## Si on Ga's site with added H near the interface of Al2O3 on GaN(0001), 6.1 Å deep in GaN, interface 1, Ga-face (0001) GaN/Al2O3
DFT (r2SCAN) results
remark: one site in one model; one charge is only metastable; the passivant doesn't stay bonded at the defect; the same calculation in HSE06 missed its lab check
ε(+2/+1) − E_VBM, GaN: 2.78 eV

## Ga_Si near the SiO2/GaN polar-face interfaces, amorphous SiO2 on GaN(000-1) (N face), interface no. 2, 2.0 Å from the interface into the SiO2, nearest neighbours 1 N + 3 O
DFT (r2SCAN) results
remark: one site in one model; the same calculation in HSE06 missed its lab check
ε(0/-1) − E_VBM, GaN: 0.62 eV

## O on N's site with added H near the interface of Si3N4 on the polar faces of GaN, 6.0 Å into the GaN from interface 2, the N face, (000-1), of GaN against Si3N4
TASK results
remark: one site in one model; one charge is only metastable; the same calculation in HSE06 missed its lab check
ε(+2/+1) − E_VBM, GaN: 3.63 eV

## near-interface Ga vacancy, HfO2 on (0001) GaN, in GaN, 1.6 Å from interface 2 (GaN (000-1), N face, against HfO2), 4 N neighbours
TASK results
remark: one site in one model; includes a wider rearrangement of the stack; not converged with the cell's size; the same calculation in HSE06 missed its lab check
ε(+2/+1) − E_VBM, GaN: 1.17 eV
ε(+1/0) − E_VBM, GaN: 1.56 eV
ε(0/-1) − E_VBM, GaN: 1.92 eV
ε(-1/-3) − E_VBM, GaN: 1.80 eV

## nitrogen vacancy with an added hydrogen atom near the interface of Al2SiO5 deposited on GaN(0001), 1.5 Å deep in GaN, interface 1, Ga-face (0001) GaN/Al2SiO5
HISS results
remark: one site in one model; a metastable level in HSE06; the passivant doesn't stay bonded at the defect; the same calculation in HSE06 missed its lab check
ε(+1/0) − E_VBM, GaN: 2.30 eV

## Ga-vacancy defect near the interface of a pseudomorphically strained Al0.5Ga0.5N epilayer on GaN(0001), 6.2 Å deep in GaN from interface 1, the Ga-polar (0001) face of GaN in contact with Al0.5Ga0.5N, 4-fold N coordinated
HISS results
remark: one site in one model; the defect moves or rebonds away from this site; the same calculation in HSE06 missed its lab check
ε(+4/+3) − E_VBM, GaN: 0.54 eV
ε(+3/0) − E_VBM, GaN: 1.01 eV

## a Ga vacancy with added H near the interface of pseudomorphic Al0.25Ga0.75N on GaN(0001), 4.2 Å into the Al0.25Ga0.75N from interface 1, the Ga face, (0001), of GaN against Al0.25Ga0.75N
TASK results
remark: one site in one model; a metastable level in HSE06; the defect moves or rebonds away from this site; the same calculation in HSE06 missed its lab check
ε(+4/+3) − E_VBM, GaN: 0.03 eV
ε(+3/+2) − E_VBM, GaN: 0.82 eV